Formula	Space group	System	Theory	Remark	Surface energy [J/m²]
monoclinic PtZn4 intermetallic	Cm, #8	(10-1) face	r2SCAN	-	1.23
tetragonal AgGaSnSiP4	I-4, #82	(103) face	r2SCAN	-	0.85
orthorhombic Ag3SnGe3SiP6	Fmm2, #42	(111) face	r2SCAN+rVV10	may be polar	1.07
tetragonal Ag3In8Ga intermetallic	P422, #89	(101) face	r2SCAN	-	0.53
rhombohedral bismuth aluminum selenide BiAlSe2	R-3m, #166	(01-18) face	r2SCAN	-	0.32
tetragonal BeCdSi2P4	I-4, #82	(100) face	r2SCAN	-	0.88
cubic niobium germanide Nb13Ge3	Fm-3, #202	(201) face	r2SCAN	-	2.34
tetragonal Zn2SnP2Te	I-4m2, #119	(114) face	r2SCAN	-	0.66
cubic PtSbP	P2_13, #198	(100) face	r2SCAN	-	1.07
GaGeSe	P-3m1	(0001) surface	r2SCAN+D4	-	0.11
CaTa3ON5	Cmcm	(110) surface	r2SCAN	-	1.08
tetragonal thallium palladium iodide Tl4PdI6	P4/mnc, #128	(211) face	r2SCAN+rVV10	-	0.24
orthorhombic potassium indium sulfide K5InS4	Pbca, #61	(110) face	r2SCAN+rVV10	perhaps lowered by a distortion	0.35
scacchite (MnCl2)	-	(0001) face	r2SCAN+U+rVV10	-	0.11
wurtzite CdS	P6_3mc, #186	(11-20) face	r2SCAN+rVV10	-	0.55
trigonal nickel beryllium silicide Ni2Be2Si	P3m1, #156	(02-21) face, spin-paired calculation	r2SCAN	-	2.19